Relaxed structures from a DFT study of Be on C's site next to interstitial C in C (Fd-3m)

They can include metastable forms, forms that only their symmetry keeps from distorting, and reference structures, such as a clean host or a free molecule. Many lattices were held, and may come from another functional. Learned potentials proposed many of the starting structures, and made any amorphous part.

A supercell with the defect (1 Be and 216 C atoms, charge -1, net moment 1 μB), relaxed in HSE06:
217
Lattice="0 0 10.6793 0 -10.6793 0 10.6793 0 0" pbc="T T T"
C 0.437 -10.241 0.444
C 4.01 -10.229 0.444
C 7.563 -10.241 0.443
C 2.218 -8.473 0.438
C 5.796 -8.466 0.442
C 9.305 -8.494 0.437
C 0.347 -6.802 0.407
C 4.06 -6.746 0.352
C 7.56 -6.675 0.441
C 1.989 -5.576 0.362
C 5.784 -4.887 0.447
C 9.351 -4.903 0.443
C 7.573 -3.114 0.446
C 5.812 -1.308 0.446
C 9.341 -1.331 0.448
C 0.45 -3.071 0.465
C 4.081 -3.019 0.452
C 2.233 -1.312 0.452
C 2.377 -4.412 0.593
C 10.211 -9.367 1.336
C 3.113 -9.344 1.332
C 6.681 -9.347 1.33
C 1.29 -7.622 1.344
C 4.899 -7.575 1.307
C 8.446 -7.569 1.329
C 6.671 -5.779 1.332
C 10.242 -5.798 1.31
C 4.927 -3.957 1.35
C 8.462 -4.006 1.335
C 6.694 -2.209 1.339
C 10.228 -2.204 1.341
C 1.334 -0.435 1.341
C 4.908 -0.426 1.339
C 8.452 -0.445 1.336
Be 3.177 -5.838 1.391
C 1.355 -3.827 1.436
C 3.139 -2.167 1.359
C 2.224 -10.229 2.23
C 5.79 -10.223 2.226
C 9.333 -10.241 2.227
C 0.418 -8.489 2.224
C 7.559 -8.45 2.222
C 3.997 -8.448 2.217
C 5.773 -6.664 2.214
C 9.346 -6.676 2.219
C 0.475 -4.881 2.217
C 7.568 -4.892 2.224
C 5.812 -3.087 2.229
C 9.349 -3.112 2.226
C 0.443 -1.316 2.239
C 4.021 -1.301 2.24
C 7.573 -1.328 2.227
C 2.131 -6.751 2.281
C 4.057 -4.781 2.279
C 2.236 -3.008 2.311
C 1.326 -9.353 3.121
C 4.892 -9.334 3.111
C 8.448 -9.342 3.113
C 3.088 -7.577 3.119
C 6.665 -7.555 3.107
C 10.227 -7.569 3.113
C 1.324 -5.794 3.123
C 4.895 -5.752 3.115
C 8.456 -5.783 3.11
C 6.684 -3.996 3.119
C 10.242 -4.002 3.113
C 4.906 -2.206 3.125
C 8.459 -2.223 3.118
C 3.119 -0.426 3.128
C 6.678 -0.438 3.117
C 10.228 -0.44 3.121
C 3.132 -3.954 3.15
C 1.34 -2.169 3.164
C 0.441 -10.236 4.011
C 4.007 -10.223 4.009
C 7.563 -10.23 4.005
C 2.223 -8.467 4.016
C 9.337 -8.454 4.002
C 5.78 -8.445 3.999
C 0.429 -6.669 4.013
C 3.994 -6.664 3.993
C 7.561 -6.671 3.999
C 2.229 -4.886 4.005
C 5.795 -4.889 4.014
C 9.347 -4.893 4.003
C 0.449 -3.105 4.015
C 4.011 -3.086 4.034
C 7.571 -3.112 4.009
C 2.227 -1.304 4.035
C 5.791 -1.325 4.01
C 9.345 -1.335 4.009
C 3.111 -9.347 4.901
C 6.671 -9.34 4.89
C 10.229 -9.346 4.891
C 1.329 -7.566 4.893
C 4.888 -7.556 4.885
C 8.447 -7.564 4.889
C 3.113 -5.779 4.891
C 6.677 -5.779 4.896
C 10.225 -5.787 4.899
C 1.337 -4.003 4.898
C 4.901 -3.996 4.904
C 8.458 -4.004 4.896
C 3.12 -2.207 4.915
C 6.679 -2.222 4.898
C 10.234 -2.226 4.901
C 1.335 -0.438 4.909
C 4.898 -0.438 4.897
C 8.453 -0.445 4.895
C 2.224 -10.239 5.785
C 5.785 -10.23 5.783
C 9.342 -10.238 5.783
C 0.439 -8.46 5.776
C 4.003 -8.45 5.779
C 7.559 -8.454 5.779
C 2.222 -6.675 5.779
C 5.781 -6.671 5.78
C 9.335 -6.677 5.779
C 0.444 -4.897 5.785
C 4.005 -4.892 5.786
C 7.565 -4.895 5.784
C 2.227 -3.113 5.792
C 5.79 -3.111 5.791
C 9.348 -3.117 5.789
C 0.445 -1.34 5.791
C 4.009 -1.327 5.793
C 7.567 -1.335 5.786
C 1.331 -9.362 6.656
C 4.894 -9.342 6.668
C 8.449 -9.349 6.668
C 3.111 -7.568 6.666
C 6.669 -7.565 6.666
C 10.224 -7.574 6.661
C 1.331 -5.791 6.671
C 4.892 -5.783 6.675
C 8.449 -5.788 6.668
C 3.116 -4.006 6.679
C 6.677 -4.004 6.678
C 10.237 -4.011 6.679
C 1.338 -2.23 6.682
C 4.899 -2.222 6.678
C 8.457 -2.229 6.677
C 10.232 -0.454 6.673
C 3.117 -0.444 6.672
C 6.675 -0.445 6.673
C 2.219 -8.491 7.528
C 0.435 -6.697 7.542
C 0.44 -10.247 7.555
C 4.007 -10.24 7.554
C 7.563 -10.238 7.561
C 5.783 -8.455 7.556
C 9.336 -8.464 7.555
C 4.001 -6.676 7.564
C 7.56 -6.677 7.553
C 2.225 -4.902 7.568
C 5.784 -4.893 7.566
C 9.337 -4.906 7.556
C 0.452 -3.126 7.577
C 4.007 -3.111 7.567
C 7.57 -3.118 7.568
C 2.228 -1.329 7.559
C 5.79 -1.335 7.565
C 9.346 -1.343 7.566
C 3.116 -9.365 8.433
C 10.222 -9.367 8.441
C 6.671 -9.346 8.448
C 1.323 -7.635 8.39
C 4.894 -7.569 8.446
C 8.44 -7.574 8.442
C 6.68 -5.787 8.444
C 10.214 -5.804 8.432
C 3.12 -2.204 8.444
C 1.334 -0.448 8.449
C 4.901 -0.441 8.448
C 3.094 -5.796 8.46
C 1.35 -4.023 8.473
C 4.892 -4.003 8.461
C 8.461 -4.011 8.457
C 6.681 -2.227 8.454
C 10.241 -2.233 8.46
C 8.454 -0.454 8.452
C 2.225 -10.24 9.336
C 5.791 -10.236 9.339
C 9.335 -10.247 9.339
C 0.424 -8.495 9.323
C 4.004 -8.486 9.318
C 7.556 -8.461 9.337
C 2.2 -6.792 9.252
C 5.794 -6.668 9.327
C 9.322 -6.698 9.332
C 0.433 -4.948 9.327
C 7.566 -4.897 9.342
C 2.243 -3.072 9.341
C 5.794 -3.107 9.348
C 0.446 -1.331 9.344
C 4.018 -1.318 9.341
C 7.571 -1.341 9.344
C 3.997 -4.884 9.368
C 9.361 -3.127 9.351
C 1.192 -6.053 10.077
C 1.328 -9.36 10.226
C 4.901 -9.352 10.226
C 8.434 -9.365 10.23
C 3.125 -7.614 10.193
C 6.673 -7.566 10.227
C 10.165 -7.642 10.217
C 4.903 -5.795 10.222
C 8.452 -5.791 10.229
C 6.679 -4.004 10.236
C 3.202 -3.845 10.236
C 1.34 -2.199 10.238
C 4.938 -2.175 10.238
C 8.464 -2.231 10.237
C 3.121 -0.435 10.232
C 6.687 -0.44 10.233
C 10.23 -0.448 10.232
C 10.26 -4.026 10.25
